Q: What does TASK on r2SCAN geometries give for MgZnO$_2$:In (Pmc2₁, No. 26) with In substituting for 3.12% of the Zn (6.6×10²⁰ cm⁻³) (ordered alloy, neutral dopants in a periodic supercell, undoped r2SCAN lattice parameters, without SOC) (remark: the same calculation in HSE06 missed its lab check)?
A: The rigid-band optical effective mass of the undoped host along the a axis at the same electron density is 0.446 mₑ, the electron optical effective mass along b from the rigid bands of the pristine host at equal carrier density is 0.473 mₑ and the Drude effective mass in the c direction of the dopant-free host with the same number of electrons in rigid bands is 0.458 mₑ.

Q: What does HSE06 on r2SCAN geometries give for MgZnO$_2$ in space group Pmc2₁ doped to 2.6×10²¹ cm⁻³ with Ce on the Zn sublattice (12.5% of sites) (ordered alloy, neutral dopants in a periodic supercell, undoped r2SCAN lattice parameters, without SOC) (remark: this method missed its lab check)?
A: The rigid-band optical effective mass of the undoped host along the a axis at the same electron density is 0.567 mₑ, the electron optical effective mass along b from the rigid bands of the pristine host at equal carrier density is 0.584 mₑ and the Drude effective mass in the c direction of the dopant-free host with the same number of electrons in rigid bands is 0.574 mₑ.

Task: estimate the LAK on r2SCAN geometries result for MgZnO$_2$ in space group Pmc2₁ doped to 1.3×10²¹ cm⁻³ with In on the Zn sublattice (6.25% of sites) (ordered alloy, neutral dopants in a periodic supercell, undoped r2SCAN lattice parameters, without SOC) (remark: the same calculation in HSE06 missed its lab check).
Answer: rigid-band optical effective mass of the undoped host along the a axis at the same electron density 0.496 mₑ, electron optical effective mass along b from the rigid bands of the pristine host at equal carrier density 0.514 mₑ and Drude effective mass in the c direction of the dopant-free host with the same number of electrons in rigid bands 0.505 mₑ

Q: What does HSE06 on r2SCAN geometries give for MgZnO$_2$ in space group Pmc2₁ doped to 2.6×10²¹ cm⁻³ with Nb on the Mg sublattice (12.5% of sites) (ordered alloy, neutral dopants in a periodic supercell, undoped r2SCAN lattice parameters, without SOC) (remark: this method missed its lab check)?
A: The rigid-band optical effective mass of the undoped host along the a axis at the same electron density is 0.567 mₑ, the electron optical effective mass along b from the rigid bands of the pristine host at equal carrier density is 0.584 mₑ and the Drude effective mass in the c direction of the dopant-free host with the same number of electrons in rigid bands is 0.574 mₑ.